DFT results

Formula & Space group & Case & Functional & Electron band mass [m0] \\
\hline
Th$_{3}$N$_{4}$ & I-43d, No. 220 & - & HSE06 with spin-orbit coupling where it matters, over all directions & 0.63 \\
ordered Na$_{0.5}$Li$_{0.5}$Ca$_{2}$SbO & P4/mmm, No. 123 & - & HSE06 with spin-orbit coupling where it matters, over all directions & 0.21 \\
γ-Mg$_{2}$GeO$_{4}$ & - & - & HSE06 with spin-orbit coupling where it matters & 0.36 \\
ordered Hg$_{0.5}$Zn$_{0.5}$BeTe$_{2}$ & P-4m2, No. 115 & - & HSE06 with spin-orbit coupling where it matters, over all directions & 0.31 \\
ordered Mg$_{0.5}$Zn$_{0.5}$Te & R3m, No. 160 & carriers: electrons & HSE06 with spin-orbit coupling where it matters, over all directions & 0.15 \\
SnGeSeS & Pmn21 & - & r²SCAN, over all directions & 0.23 \\
BaGeF$_{6}$ & R-3m, No. 166 & - & HSE06 with spin-orbit coupling where it matters, over all directions & 0.59 \\
ZnSi7P2 & I-4m2 & - & HSE06 with spin-orbit coupling where it matters, over all directions & 0.33 \\